fluorinated α-Al2O3(0001), with 15.3 bridging F per nm², etch step *AlF3 + *O + HF(g) + H2O(g) → *AlF3-F + *O-H + H2O(g) (HF splitting its H-F bond over AlF3 and O, with H2O as the proton's relay), 1.37 nm² cell by r²SCAN+rVV10 (remark: not checked against measurements; a lower path may exist; a surface atom is also pulled from its site) => activation barrier (from the adsorbed state) 3.06 eV, transition-state energy (relative to the separated reactants) 2.30 eV, reverse barrier (from the adsorbed products) 2.96 eV
α-cristobalite SiO$_2$(101) terminated by 4.9 non-geminal single silanol groups per nm², reaction O-H* + SiMe3(OMe) + NH3 → O-SiMe3* + MeOH + NH3 (first ligand exchange), 1.63 nm² surface cell by HSE06-D3(BJ)//r²SCAN+rVV10 (remark: r2SCAN+rVV10 missed its lab check on barriers; a higher saddle may lie on the way; a lower path may exist; the saddle covers only a later part of the step) => activation barrier (from the adsorbed state) 1.34 eV, transition-state energy (relative to the separated reactants) -0.23 eV, reverse barrier (from the adsorbed products) 1.25 eV
otherwise clean Si(001)-2x1 strained in plane by −1.5%, reaction Cl* + H* → HCl(g) (recombinative desorption) at the two atoms of one dimer (Si-Cl and Si-H), 2.29 nm² surface cell by rev-vdW-DF2//r²SCAN+rVV10 (remark: r2SCAN+rVV10 missed its lab check on barriers; no saddle was found) => activation barrier 2.62 eV
bare (111) face of copper, reaction SiMe2(nBu)(NMe2) → SiMe2(nBu)* + NMe2* (SiMe2(nBu)(NMe2) = butyl(dimethylamino)dimethylsilane), 1.48 nm² supercell by r²SCAN+rVV10 (remark: this method missed its lab check on barriers) => activation barrier (from the adsorbed state) 1.90 eV, transition-state energy (relative to the separated reactants) 0.59 eV
hydroxylated HfO$_2$ (monoclinic) ($\bar{1}$11), 2.3 terminal + 2.3 bridging OH/nm^2, reaction O-H* + RuCp2 → O-Ru(C5H5)* + CpH (first ligand exchange), 1.31 nm² surface cell by HSE06-D3(BJ)//r²SCAN+rVV10 (remark: r2SCAN+rVV10 missed its lab check on barriers; the reference surface relaxed to a lower form) => activation barrier (from the adsorbed state) 2.11 eV, transition-state energy (relative to the separated reactants) 1.15 eV, reverse barrier (from the adsorbed products) 0.52 eV, overall barrier (largest rise from any state to a later one, desorption included) 3.10 eV
beta-Si$_3$N$_4$ (0001) surface, 6.0 NH$_2$/nm² + 6.0 NH/nm², reaction N-HfCl3* + N2H4 → N-HfCl2(NHNH2)* + HCl (co-reactant's ligand exchange; following N-H* + HfCl4 → N-HfCl3* + HCl; the grafted Hf is bonded to one N and three NH2 of the surface), 1.50 nm² surface cell by rev-vdW-DF2//r²SCAN+rVV10 (remark: r2SCAN+rVV10 missed its lab check on barriers; a higher saddle may lie on the way) => activation barrier (from an intermediate) 1.09 eV, transition-state energy (relative to the separated reactants) 0.45 eV, reverse barrier (from an intermediate) 1.10 eV, overall barrier (largest rise from any state to a later one, desorption included) 1.55 eV
otherwise H-covered AlN(0001), reaction Ga(CH3)3(g) + NH2* → NH(Ga(CH3)2)* + CH4(g) (exchange with a surface group; the two bonds swap partners) at a surface Al atom, H on three top atoms in four, a neighbouring Al bears H, 1.00 nm² cell by r²SCAN+rVV10 (remark: not checked against measurements; a lower path may exist; the surface rearranged as it relaxed) => activation barrier (from the adsorbed state) 1.41 eV, transition-state energy (relative to the separated reactants) 0.87 eV, reverse barrier (from the adsorbed products) 2.75 eV, overall barrier (largest rise from any state to a later one, desorption included) 1.41 eV
Si0.5Ge0.5(100)-(2×1), with one F on each dimer atom, etch step (*Ge)(*GeF)(*Si)SiF + HF(g) → (*Ge)(*GeF)SiF2 + *SiH (HF breaking the Si-Si back bond), at the Si that starts bonded to F at 1.59, Si at 2.35, Ge at 2.39 and Ge at 2.47 Å, whose 2.35 Å bond breaks, 1.22 nm² cell by HSE06-D3(BJ)//r²SCAN+rVV10 with a ωB97M-V cluster correction (remark: r2SCAN+rVV10 missed its lab check on barriers; one random arrangement of the alloy) => activation barrier (from the adsorbed state) 1.80 eV, transition-state energy (relative to the separated reactants) 1.30 eV, reverse barrier 2.21 eV
clean TiN(100) surface, reaction Mo(C6H6)2 → C12H11Mo* + H* (by C-H scission, on the surface's metal atoms) at a full inhibitor layer of acetic acid (bound by AcOH → C2H3O2* + ½ H2; 5.6 per nm²), 1.78 nm² supercell by r²SCAN+rVV10 (remark: not checked against measurements; from a constrained structure, not a true saddle) => activation barrier (from the adsorbed state) 4.56 eV
Si$_{52}$N$_{56}$H$_{16}$ model of Si-rich a-SiN:H with 13% hydrogen content, reaction Si-Si + H2O → Si-OH + H-Si of one molecule with one Si-Si bond, bond with the minimum transition-state energy among those sampled by r²SCAN on r²SCAN+rVV10 geometries (remark: barely checked against measurements; the glass is a bond-switching model; probably about 0.2 eV too low, to judge by coupled cluster on molecules) => activation barrier (from the molecule's lowest state beside the bond) 0.85 eV
clean strained Si(001)-(2×1), ε$_∥$ = +3.0%, reaction C (adatom) + Si (top layer) → C (top layer) + Si (adatom) (an adatom's exchange into the top layer), 2.51 nm² surface cell by RPBE//r²SCAN+rVV10 (remark: not checked against measurements; a bare dimer is flat rather than buckled in some state; on this stretched face a flat dimer may be lower) => activation barrier 0.90 eV, reverse barrier 1.09 eV
clean Si(001)-2×1, with one P atom just under the site, reaction BH3(g) → BH2* + H* (dissociative adsorption) at the two atoms of one dimer (bare Si and bare Si), 2.36 nm² cell by rev-vdW-DF2//r²SCAN+rVV10 (remark: r2SCAN+rVV10 missed its lab check on barriers; a higher saddle may lie on the way; the saddle covers only a later part of the step) => activation barrier (from the start of the path) 0.05 eV, transition-state energy (relative to the separated reactants) -1.83 eV, reverse barrier 0.08 eV
OH-terminated β-Ga$_2$O$_3$(010) with 5.8 terminal OH/nm² plus 5.8 bridging OH/nm², reaction OH* + aniline → NHPh* + H2O (surface group's replacement), 1.37 nm² surface cell by r²SCAN+rVV10 (remark: not checked against measurements; a higher saddle may lie on the way; the barrier may be largely the molecule's release from another site) => activation barrier (from the adsorbed state) 1.04 eV, transition-state energy (relative to the separated reactants) -0.31 eV, reverse barrier (from the adsorbed products) 0.07 eV, overall barrier (largest rise from any state to a later one, desorption included) 1.57 eV
InF$_3$(01$\bar{1}$2), ligand transfer F* + Hhfac → hfac* + HF, which hands hfac to a top In atom (originally bonded to 6 F), 1.17 nm² surface cell by r²SCAN+rVV10 (remark: this method missed its lab check on barriers) => activation barrier (from the adsorbed state) 0.47 eV, transition-state energy (relative to the separated reactants) -0.47 eV, reverse barrier (from the adsorbed products) 0.30 eV
glassy SrTiO$_3$, reaction Ti-O + H2O → Ti-OH + H-O of one molecule with one Ti-O bond, attack on Ti with 5 O ligands, at one bond of length 1.76 Å selected for a low TS, leaving O attached to 1 Ti and 2 Sr at 96° and 141° relative to the bond by rev-vdW-DF2 on r²SCAN+rVV10 geometries (remark: barely checked against measurements; a learned potential made the glass; other bonds change too; probably about 0.2 eV too low, to judge by coupled cluster on molecules; the search is unsure in glasses with a metal; includes the molecule's move from another atom, where it may react more easily; the attacked bond doesn't fully break) => activation barrier (from the molecule's lowest state beside the bond) 0.14 eV
clean (10$\bar{1}$0) facet of wurtzite-structure ZnO, ligand transfer O* + TiF4 → O-TiF3* + F*, which hands F to a top Zn atom (originally bonded to 3 O), 1.34 nm² surface cell by RPBE//r²SCAN+rVV10 (remark: not checked against measurements; a higher saddle may lie on the way; the ligand ends on another atom; the saddle may be that of another motion) => activation barrier (from the adsorbed state) 0.66 eV, transition-state energy (relative to the separated reactants) -0.08 eV, reverse barrier 0.88 eV